Computed values

According to DFT (r2SCAN), an O atom (bonded to 1 In and 3 Zn; 3.44 Å from the defect) at interstitial H (charge -1; as H on metal; nearest metals Zn at 1.9 Å, In at 2.0 Å, Zn at 2.1 Å, Zn at 2.8 Å and In at 3.3 Å) in amorphous In-Zn oxide (In:Zn = 2:1) (remark: such values missed their lab check; a learned potential made the glass; usually not the lowest form at this charge) has an oxygen-17 quadrupolar coupling C_Q of 2.55 MHz and an asymmetry parameter η of the electric field gradient tensor of 0.33. At the HSE06 on r2SCAN geometries level, an O atom (bonded to 3 Ga; 3.64 Å from the defect) at interstitial H (charge +1; as a hydroxyl; nearest metals Ga at 2.3 Å, Zn at 2.5 Å, Zn at 2.5 Å, Ga at 2.9 Å and Ga at 3.1 Å) in amorphous Ga-Zn mixed oxide with a molar Ga-to-Zn ratio of 2:1 (remark: such values missed their lab check; a learned potential made the glass) shows an oxygen-17 quadrupolar coupling C_Q of -4.56 MHz. At the DFT (r2SCAN) level, an O atom (bonded to 2 Ga and 1 Zn; 3.46 Å from the defect) at interstitial H (charge -1; as H on metal; nearest metals Ga at 1.5 Å, Zn at 2.1 Å, Ga at 2.7 Å, Zn at 2.9 Å and Ga at 3.1 Å) in amorphous Ga-Zn oxide (Ga:Zn = 1:1) (remark: such values missed their lab check; a learned potential made the glass; usually not the lowest form at this charge; includes a lasting rearrangement of the glass) shows an oxygen-17 quadrupolar coupling C_Q of 6.01 MHz and an asymmetry parameter η of the electric field gradient tensor of 0.17. At the DFT (r2SCAN) level, an O atom (bonded to 1 Ga and 2 Zn; 2.96 Å from the defect) at an O vacancy (charge +2; the missing O was bonded to 1 In, 1 Ga and 2 Zn; nearest metals Ga at 2.2 Å, Zn at 2.2 Å, Zn at 2.3 Å, In at 2.5 Å and Zn at 2.9 Å) in amorphous In-Ga-Zn-O (In:Ga:Zn = 1:3:6) (remark: such values missed their lab check; a learned potential made the glass) shows an oxygen-17 quadrupolar coupling C_Q of 5.29 MHz and an asymmetry parameter η of the electric field gradient tensor of 0.47. At the DFT (r2SCAN) level, an O atom (bonded to 3 In and 1 Ga; 3.88 Å from the defect) at interstitial H (charge -1; as a hydroxyl; nearest metals Ga at 2.7 Å, Ga at 2.7 Å, In at 2.8 Å, In at 2.8 Å and Ga at 3.2 Å) in amorphous In-Ga mixed oxide with a molar In-to-Ga ratio of 3:1 (remark: such values missed their lab check; a learned potential made the glass; metals trap two of the electrons, and in HSE06 such forms are almost never as stable as charge +1; includes a lasting rearrangement of the glass) shows an oxygen-17 quadrupolar coupling C_Q of 2.47 MHz and an asymmetry parameter η of the electric field gradient tensor of 0.45. At the HSE06 on r2SCAN geometries level, an O atom (bonded to 1 In and 3 Zn; 3.43 Å from the defect) at an O vacancy with one H 2.2 Å away (charge -1; as H on metal; the missing O was bonded to 4 Zn; the metals nearest to the vacant site are Zn at 1.6 Å, Zn at 1.6 Å, Zn at 1.9 Å, Zn at 2.3 Å and Zn at 3.4 Å) in amorphous In-Zn mixed oxide with a molar In-to-Zn ratio of 1:5 (remark: such values missed their lab check; a learned potential made the glass; it may ionize in a larger cell; metals trap two of the electrons, and in HSE06 such forms are almost never as stable as charge +1) shows an oxygen-17 quadrupolar coupling C_Q of 1.73 MHz. According to HSE06 on r2SCAN geometries, an O atom (bonded to 3 Ga; 3.97 Å from the defect) at two interstitial H from a split H2 (charge 0; as one H on metal and a hydroxyl; the metals nearest to either H are Ga at 1.6 Å, Ga at 2.4 Å, Ga at 2.5 Å, Zn at 2.8 Å and Ga at 3.0 Å) in amorphous Ga-Zn oxide (Ga:Zn = 5:1) (remark: such values missed their lab check; a learned potential made the glass) has an oxygen-17 quadrupolar coupling C_Q of 5.43 MHz. According to DFT (r2SCAN), an O atom (bonded to 1 In, 1 Ga and 1 Zn; 2.56 Å from the defect) at an O vacancy holding one H (charge -1; as H on metal; the missing O was bonded to 2 Ga and 1 Zn; nearest metals Ga at 1.4 Å, Zn at 1.9 Å, Ga at 2.3 Å, Ga at 3.0 Å and Zn at 3.4 Å) in amorphous InGaZnO4 (remark: such values missed their lab check; a learned potential made the glass; it may ionize in a larger cell; metals trap two of the electrons, and in HSE06 such forms are almost never as stable as charge +1) has an oxygen-17 quadrupolar coupling C_Q of 5.15 MHz and an asymmetry parameter η of the electric field gradient tensor of 0.59. At the LAK on r2SCAN geometries level, an O atom (neighbours Ga at 1.85 Å (which has 4 O), Ga at 1.88 Å (4 O), Ga at 1.97 Å (5 O); 2.89 Å from the defect) at interstitial H (charge -1; as H on metal; nearest metals Ga at 1.7 Å, In at 1.9 Å, Ga at 3.0 Å, Ga at 3.3 Å and In at 3.3 Å) in amorphous In-Ga mixed oxide with a molar In-to-Ga ratio of 1:2 (remark: such values missed their lab check; a learned potential made the glass; usually not the lowest form at this charge) shows an oxygen-17 quadrupolar coupling C_Q of 5.34 MHz and an asymmetry parameter η of the electric field gradient tensor of 0.63. According to HSE06 on r2SCAN geometries, an O atom (bonded to 2 Ga and 1 Zn; 3.73 Å from the defect) at interstitial H (charge +1; as a hydroxyl; nearest metals Ga at 2.4 Å, In at 2.5 Å, Ga at 2.5 Å, Ga at 2.8 Å and Ga at 3.0 Å) in amorphous In-Ga-Zn-O (In:Ga:Zn = 2:3:1) (remark: such values missed their lab check; a learned potential made the glass; includes a lasting rearrangement of the glass) has an oxygen-17 quadrupolar coupling C_Q of 6.15 MHz. According to LAK on r2SCAN geometries, an O atom (bonded to 1 In and 3 Zn; 3.78 Å from the defect) at an O vacancy holding one H (charge -1; as H on metal; the missing O was bonded to 1 In and 3 Zn; nearest metals Zn at 1.9 Å, Zn at 2.1 Å, In at 2.3 Å, Zn at 2.4 Å and Zn at 2.8 Å) in amorphous In-Zn mixed oxide with a molar In-to-Zn ratio of 1:2 (remark: such values missed their lab check; a learned potential made the glass; it may ionize in a larger cell; metals trap two of the electrons, and in HSE06 such forms are almost never as stable as charge +1) has an oxygen-17 quadrupolar coupling C_Q of 3.56 MHz. According to DFT (r2SCAN), an O atom (bonded to 1 In, 1 Ga and 2 Zn; 3.75 Å from the defect) at interstitial H (charge -1; as H on metal; nearest metals Ga at 1.6 Å, Ga at 1.9 Å, Zn at 3.1 Å, In at 3.1 Å and Ga at 3.4 Å) in amorphous In-Ga-Zn-O (In:Ga:Zn = 2:1:2) (remark: such values missed their lab check; a learned potential made the glass; usually not the lowest form at this charge; includes a lasting rearrangement of the glass) has an oxygen-17 quadrupolar coupling C_Q of -2.12 MHz and an asymmetry parameter η of the electric field gradient tensor of 0.38. At the HSE06 on r2SCAN geometries level, an O atom (bonded to 2 In and 1 Ga at 1.99 to 2.08 Å) in amorphous In-Ga-Zn-O (In:Ga:Zn = 10:1:1) (no defects, quench #7) (remark: such values missed their lab check; a learned potential made the glass) shows an oxygen-17 quadrupolar coupling C_Q of 3.06 MHz. According to DFT (r2SCAN), an O atom (bonded to 3 In at 2.08 to 2.19 Å) in amorphous In-Ga mixed oxide with a molar In-to-Ga ratio of 2:1 (no defects, quench #8) (remark: such values missed their lab check; a learned potential made the glass) has an oxygen-17 quadrupolar coupling C_Q of 2.50 MHz and an asymmetry parameter η of the electric field gradient tensor of 0.69. According to HSE06 on r2SCAN geometries, an O atom (bonded to 1 In and 3 Zn; 3.84 Å from the defect) at an O vacancy (charge +2; the missing O was bonded to 1 In and 3 Zn; nearest metals In at 1.9 Å, Zn at 2.2 Å, Zn at 2.6 Å, Zn at 3.0 Å and Zn at 3.3 Å) in amorphous In-Zn oxide (In:Zn = 1:1) (remark: such values missed their lab check; a learned potential made the glass; includes a lasting rearrangement of the glass; the sign means little, as η is near 1) has an oxygen-17 quadrupolar coupling C_Q of 3.18 MHz. At the HSE06 on r2SCAN geometries level, an O atom (bonded to 4 Zn; 2.58 Å from the defect) at interstitial H (charge -1; as H on metal; nearest metals Zn at 1.8 Å, Zn at 1.8 Å, Zn at 2.6 Å, Zn at 2.8 Å and Zn at 2.8 Å) in amorphous Ga-Zn mixed oxide with a molar Ga-to-Zn ratio of 1:5 (remark: such values missed their lab check; a learned potential made the glass; usually not the lowest form at this charge) shows an oxygen-17 quadrupolar coupling C_Q of -2.25 MHz. At the HSE06 on r2SCAN geometries level, an O atom (bonded to 1 Ga and 3 Zn; 2.97 Å from the defect) at an O vacancy holding one H (charge +1; as H on metal; the missing O was bonded to 1 Ga and 3 Zn; nearest metals Zn at 1.8 Å, Zn at 1.9 Å, Zn at 2.8 Å, Ga at 3.0 Å and Zn at 3.2 Å) in amorphous Ga-Zn mixed oxide with a molar Ga-to-Zn ratio of 1:2 (remark: such values missed their lab check; a learned potential made the glass; includes a lasting rearrangement of the glass) shows an oxygen-17 quadrupolar coupling C_Q of -3.84 MHz. At the DFT (r2SCAN) level, an O atom (bonded to 3 Ga; 3.88 Å from the defect) at interstitial H (charge -1; as a hydroxyl; nearest metals Ga at 2.4 Å, In at 2.8 Å, In at 3.0 Å, In at 3.2 Å and Ga at 3.2 Å) in amorphous In-Ga-Zn-O (In:Ga:Zn = 3:2:1) (remark: such values missed their lab check; a learned potential made the glass; it may ionize in a larger cell; metals trap two of the electrons, and in HSE06 such forms are almost never as stable as charge +1; includes a lasting rearrangement of the glass) shows an oxygen-17 quadrupolar coupling C_Q of 5.11 MHz and an asymmetry parameter η of the electric field gradient tensor of 0.62. At the LAK on r2SCAN geometries level, an O atom (bonded to 1 In and 2 Ga; 3.37 Å from the defect) at an O vacancy (charge +2; the missing O was bonded to 3 Ga; nearest metals Ga at 1.6 Å, Ga at 2.3 Å, Ga at 3.0 Å, Ga at 3.2 Å and Ga at 3.3 Å) in amorphous In-Ga-Zn-O (In:Ga:Zn = 1:4:1) (remark: such values missed their lab check; a learned potential made the glass; includes a lasting rearrangement of the glass) shows an oxygen-17 quadrupolar coupling C_Q of 3.81 MHz. At the LAK on r2SCAN geometries level, an O atom (bonded to 3 In and 1 Ga; to 3 In, 1 Ga and 1 Zn without the defect; 4.00 Å from the defect) at an O vacancy (charge 0; the missing O was bonded to 4 In; nearest metals In at 1.9 Å, In at 2.3 Å, In at 2.6 Å, In at 2.6 Å and In at 2.8 Å) in amorphous In-Ga-Zn-O (In:Ga:Zn = 3:1:1) (remark: such values missed their lab check; a learned potential made the glass; it may ionize in a larger cell) shows an oxygen-17 quadrupolar coupling C_Q of 1.93 MHz. At the HSE06 on r2SCAN geometries level, an O atom (bonded to 1 Ga and 3 Zn at 1.89 to 2.00 Å) in amorphous In-Ga-Zn-O (In:Ga:Zn = 1:3:2) (no defects, quench #8) (remark: such values missed their lab check; a learned potential made the glass) shows an oxygen-17 quadrupolar coupling C_Q of 1.73 MHz. According to LAK on r2SCAN geometries, an O atom (bonded to 2 In and 1 Zn; to 3 In and 1 Zn without the defect; 3.22 Å from the defect) at an O vacancy (charge 0; the missing O was bonded to 2 In and 2 Zn; nearest metals In at 1.5 Å, In at 2.0 Å, Zn at 2.5 Å, Zn at 2.9 Å and Zn at 3.0 Å) in amorphous In-Zn oxide (In:Zn = 1:3) (remark: such values missed their lab check; a learned potential made the glass; includes a lasting rearrangement of the glass) has an oxygen-17 quadrupolar coupling C_Q of 3.27 MHz. According to DFT (r2SCAN), an O atom (bonded to 1 In, 1 Ga and 1 Zn; 3.92 Å from the defect) at interstitial H (charge +1; as a hydroxyl; nearest metals Ga at 2.4 Å, Ga at 2.8 Å, Ga at 2.8 Å, Zn at 2.8 Å and Ga at 2.9 Å) in amorphous In-Ga-Zn-O (In:Ga:Zn = 1:2:1) (remark: such values missed their lab check; a learned potential made the glass; includes a lasting rearrangement of the glass) has an oxygen-17 quadrupolar coupling C_Q of 4.57 MHz and an asymmetry parameter η of the electric field gradient tensor of 0.27. At the HSE06 on r2SCAN geometries level, an O atom (bonded to 4 Zn at 1.97 to 2.10 Å) in amorphous In-Ga-Zn oxide (In:Ga:Zn = 2:1:3) (defect-free, quenched sample 3) (remark: such values missed their lab check; a learned potential made the glass) shows an oxygen-17 quadrupolar coupling C_Q of 2.58 MHz.